Compound; Space group; Case; Method; Remark; Result
InGaPSb; R3m; -; LDA; -; DOS near EF (about ±0.2 eV) 0.145 states/eV per atom
HfZrTi₂Si₄; Pm, no. 6; +1.2% biaxial strain in the (001) plane; PBEsol; -; "DOS near EF (about ±0.2 eV) 0.283 states/eV per atom; E_strained − E_unstrained 3.875 meV/atom; mean in-plane stress σ∥ (positive = tensile) 3.334 GPa"
Nb₃WMo₃; R3m, no. 160; -; PBEsol; -; DOS near EF (about ±0.2 eV) 0.840 states/eV per atom
Cu₃Ag₃Sn₂; R3m, no. 160; -; LDA; -; DOS near EF (about ±0.2 eV) 0.214 states/eV per atom
Pd₅B; I4/mmm, no. 139; +2.4% uniaxial strain along [110]; WC; -; DOS near EF (about ±0.2 eV) 0.701 states/eV per atom
AuCuSn2; P-3m1; +1.5% biaxial strain in the (10-10) plane; revPBE+D3(BJ); -; "DOS near EF (about ±0.2 eV) 0.325 states/eV per atom; ⟨vF⟩ 11.18 10⁵ m/s; E_strained − E_unstrained 3.081 meV/atom; mean in-plane stress σ∥ (positive = tensile) 1.651 GPa"
MoC; P4/nmm, no. 129; at 10 GPa; PBEsol; -; "DOS near EF (about ±0.2 eV) 0.485 states/eV per atom; ⟨vF⟩ 6.318 10⁵ m/s; H − H(NiAs-type) 124.5 meV/atom"
MnFe₃Pd₂Pt₂; P4mm, no. 99; -3.6% uniaxial strain along [001], other dimensions held; PBE; doubtful: the average over energy may be far from the value at the Fermi level itself, and can even change the other way; DOS near EF (about ±0.2 eV) 0.701 states/eV per atom
Ba₂Sn₃; Immm, no. 71; -; PBE; -; DOS near EF (about ±0.2 eV) 0.657 states/eV per atom
Ti₄Fe₂O; C2/m, no. 12; +1.5% biaxial strain in the (001) plane; PBEsol; doubtful; DOS near EF (about ±0.2 eV) 0.962 states/eV per atom
Co₂Cu; I4/mcm, no. 140; -; LDA (VWN); -; "DOS near EF (about ±0.2 eV) 1.155 states/eV per atom; spin polarisation near the Fermi level -70.98 %; highest spin moment of any atom 1.634 μ_B"
Y2CuO4; I4/mmm; at 4 GPa; PBEsol; doubtful; DOS near EF (about ±0.2 eV) 0.095 states/eV per atom
rhombohedral Bi; R3̄m, no. 166; +1.5% uniaxial strain along [1-100]; r2SCAN; doubtful; DOS near EF (about ±0.2 eV) 0.046 states/eV per atom
Ti₃NbSi₂Pb₂; Pmmm, no. 47; at 16 GPa; r2SCAN; -; DOS near EF (about ±0.2 eV) 0.572 states/eV per atom
AuAlO₂; P4/mmm, no. 123; -; vdW-DF2; doubtful: the average over energy may be far from the value at the Fermi level itself, and can even change the other way; DOS near EF (about ±0.2 eV) 0.453 states/eV per atom
TaSnS3Se; P3m1; -; PBE+D3(BJ); -; DOS near EF (about ±0.2 eV) 0.434 states/eV per atom